DFT results

crystal & symmetry & case & functional & ground-state Bader charge of Hf [e] & defect-induced change in the Bader charge on hafnium [e] \\
\hline
monoclinic HfO2 & P21/c & interstitial H next to interstitial H, charge 0, atom: Hf with 2 H at 2.03 to 2.09 Å and 7 O at 2.07 to 2.25 Å, 2.0 Å from the defect & r2SCAN meta-GGA & 2.63 & -0.02 \\